Simulation summary

SOGGA gives neutral F at an interstitial site (F_i) in InGa5N5Sb (P3m1, no. 156) (36-atom cell, from the pure elements) (remark: doubtful: it includes the strain energy of another functional's geometry) a formation energy of -3.65 eV. PET-OMat-S (machine-learned potential) predicts that a neutral As monovacancy (V_As) (site 2 of 3) in Al5As3Sb2 (R3m, no. 160) (40-atom cell, from the pure elements) has a formation energy of 3.48 eV. PET-MAD-S 1.6 (machine-learned potential) predicts that a neutral Si monovacancy (V_Si) (site 1 of 3) in Ca2RhPt3Si4 (P-4m2, no. 115) (40-atom cell, from the pure elements) has a formation energy of 1.07 eV. HSE predicts that a neutral As-on-Sb antisite in Al4P2AsSb (Amm2) (48-atom cell, from the pure elements) (remark: doubtful: it includes the strain energy of another functional's geometry) has a formation energy of -1.06 eV.